Computed values

At the r2SCAN + T-matrix and Boltzmann transport level, cadmium incorporated on the indium sublattice in c-indium oxide (In site with C2 symmetry, charge state -1, free-carrier scattering neglected) (remark: this method missed its lab check on dopants that give free carriers; the defect's scattering is probably a little low) shows a lattice thermal conductivity at 300 K (1e17 defects/cm³) of 13.4 W/(m K), a lattice thermal conductivity at 300 K (1e18 defects/cm³) of 13.4 W/(m K), a lattice thermal conductivity at 300 K (1e19 defects/cm³) of 13.4 W/(m K), a lattice thermal conductivity at 300 K (1e20 defects/cm³) of 12.9 W/(m K) and a lattice thermal conductivity at 300 K (1e21 defects/cm³) of 10.6 W/(m K).

According to HSE06 (partly with r2SCAN force constants) + T-matrix and Boltzmann transport, Ti on C's site in 4H-SiC (P63mc) (4H polytype, hexagonal (h) C site, charge +1, 1 unpaired electron, Ti relaxed off the site, like an interstitial beside a vacancy, no free-carrier scattering, 1e20 defects/cm³, averaged over directions) (remark: the same calculation in r2SCAN missed its lab check on dopants that give free carriers; the defect's scattering is probably a little low; leaves out scattering by the defect's spin or reorientation; from a small supercell, whose images affect the defect strongly) has a lattice thermal conductivity at 300 K (with only the defect's force-constant change) of 194 W/(m K).